First-principles data

- [Ce(C2H3O2)2(OH)(H2O)3](aq), distorted dodecahedral, doublet, ligand bound by 4 carboxyl O; ligand, in any protonation state: acetate: ωB97M-V/SMD//B3LYP-D4 with no outer waters Ce IAO atomic charge 1.37 e, mean intrinsic atomic orbital charge per acetate ligand -0.64 e, IAO charge on the hydroxide ligand -0.54 e, average H2O ligand charge (IAO) 0.15 e, max q_IAO(H) 0.427 e, electron spin population at the cerium centre 1.01
- aqueous [CeBr(H2O)8]³⁺, tricapped trigonal prismatic, singlet: ωB97M-V/SMD//B3LYP-D4 with no outer waters Ce IAO atomic charge 1.37 e, partial charge of the coordinated bromine atom in the intrinsic atomic orbital basis -0.34 e, average H2O ligand charge (IAO) 0.25 e, max q_IAO(H) 0.444 e